DFT results

Crystal & Space group & System & Method & Result \\
\hline
Zn2Cu2Ba & C2/c, #15 & - & r2SCAN meta-GGA & volume 21.2 Å^3/atom \\
Al3Fe8Hf & P3m1, #156 & - & r2SCAN meta-GGA & max. atomic-sphere spin moment m_s 2.48 μ_B \\
Ti2PbO6 & C2/m, #12 & - & HSE06 hybrid DFT & computed E_g (direct) 2.53 eV; computed E_g (with SOC) 2.24 eV; computed minimum vertical band gap in the presence of SOC 2.54 eV \\
Ag4Sc2YSi4 & Immm, #71 & - & r2SCAN meta-GGA & mean interband ε″ (800–2500 nm) 20 \\
GaCo2Mg3 & Fd-3m, #227 & - & r2SCAN meta-GGA & V_zz(Mg) -1.41 ×10²¹ V/m²; Mg quadrupolar asymmetry parameter η_Q 0.62; modulus of the magnesium nuclear quadrupole coupling e²Qq/h 6.80 MHz; position of the highest-frequency peak in the magnesium NQR spectrum 1.92 MHz; V_zz(Co) -2.57 ×10²¹ V/m²; Co quadrupolar asymmetry parameter η_Q 0.00 \\
C7H4O2SZn & C2/c, #15 & - & r2SCAN+rVV10 & average electron effective mass 2.40 m₀ \\
CuAu & Pm-3m & - & r2SCAN meta-GGA & n(Cu 3d) per atom summed over filled states 9.8; occupied Cu 3d band centre relative to E_F -2.56 eV; n(Au 5d) per atom summed over filled states 9.8; occupied Au 5d band centre relative to E_F -4.77 eV \\
ZnRh3O6 & Cmmm & - & r2SCAN meta-GGA & color coordinate L* 56; CIE a* 1; b* (CIELAB color) -13; colour coordinate C* (CIELAB) 13 \\
Y2Cu2SnSi & P-6m2 & - & r2SCAN meta-GGA & electronic density of states at the Fermi level N(E_F) 0.34 per eV per atom \\
Sc3YO6 & P21/m, #11 & - & r2SCAN meta-GGA & m_h* (32° from c) 0.70 m₀; hole effective mass along the b axis 2.4 m₀; hole effective mass at 32° from the normal to the bc plane 4.4 m₀ \\
KZn(HPO4)(H2PO4)·H2O & P-1 & - & r2SCAN meta-GGA & electron m* at 24° relative to [1−11] 0.50 m₀; effective electron mass at 11° to the c direction 0.54 m₀; electron m* at 13° relative to [110] 0.58 m₀ \\
Ni3Mg2As & P63/mmc, #194 & - & r2SCAN meta-GGA & electronic density of states at the Fermi level N(E_F) 0.37 per eV per atom \\
PtNi2Y2 & Immm, #71 & - & r2SCAN meta-GGA & Y-4d N(E_F) per eV per Y atom 0.82; Ni-3d N(E_F) per eV per Ni atom 0.82; Pt-5d N(E_F) per eV per Pt atom 0.55 \\
Rh4BiGd3O14 & R-3m, #166 & - & HSE06 hybrid DFT & computed single-spin-channel band gap 0.61 eV \\
AlWV2 & Ama2, #40 & - & r2SCAN meta-GGA & ρλ product along the least favorable axis 17.4 ×10⁻¹⁶ Ω m²; transport spin polarisation -48 % \\
MgTlRbF6 & Imma, #74 & - & r2SCAN shifted to the HSE06 gap & RI (long-wavelength limit) 1.46; electronic contribution to the dielectric constant 2.13; refractive index at 589 nm 1.47; long-wavelength birefringence 0.039; birefringence value (Δn) at λ = 589 nm 0.042; constringence 50 \\
HfCrSr2O6 & I4/m, #87 & - & r2SCAN+U & volume 12.4 Å^3/atom \\
Ni2Al2Si & Pmmn & - & r2SCAN meta-GGA & imaginary part of the interband dielectric function at 3 eV 14; imaginary part of the interband dielectric function at 5 eV 9.4 \\
ordered CaMg1.5Zn0.5 & R-3m, #166 & - & r2SCAN meta-GGA & modulus of elasticity in shear 23.0 GPa; Young's modulus 56.5 GPa; Poisson's ratio 0.23; calculated density 2.33 g/cm3; hydrostatic bulk modulus 34.5 GPa; universal anisotropy 0.59 \\
FeGeF6 & P-1, #2 & - & r2SCAN+U & C44 44.6 GPa; C55 28.3 GPa; C66 17.0 GPa; C14 -29.3 GPa; C15 1.4 GPa; C16 10.8 GPa \\
Zr2SrBaO6 & P4/mmm, #123 & - & r2SCAN meta-GGA & bulk modulus B_0 164 GPa \\
Y2BaTe4 & Pnma, #62 & - & r2SCAN+rVV10 & n(Ba 5p) per atom summed over filled states 6.0; normalized first moment of the occupied Ba 5p projected density of states about the VBM -13.31 eV; n(Y 4d) per atom summed over filled states 1.8; n(Te 5s) per atom summed over filled states 1.7; normalized first moment of the occupied Te 5s projected density of states about the VBM -10.37 eV; n(Te 5p) per atom summed over filled states 4.8 \\
GaNiIr2 & Fm-3m, #225 & Mössbauer signal from 193Ir nuclei & r2SCAN meta-GGA & Ir Mössbauer isomer shift with respect to iridium metal -0.86 mm/s; nuclear quadrupole splitting of Ir 0.00 mm/s \\
Mo2NbTa6 & C2/m, #12 & - & r2SCAN meta-GGA & volume 17.5 Å^3/atom \\